Simulation summary

| Formula | System | Theory | Ga-As Wiberg bond order (bond to the leaving group) | Intrinsic atomic orbital charge on the central Ga [e] | Intrinsic atomic orbital charge on the leaving As [e] | Ga-F Wiberg bond order (forming bond) |
|---|---|---|---|---|---|---|
| GaAs model cluster Ga(OH)₂(H₂O)-AsH₂ at the first transition state of its gallium–arsenic bond cleavage by HF in aqueous medium | no further explicit waters, etchant at 1 mol/L, a path on which the metal first binds the new group; at this point: Ga-F forms, Ga-O breaks and H transfer | ωB97M-V/SMD//B3LYP-D4 | 0.98 | 1.07 | -0.10 | 0.16 |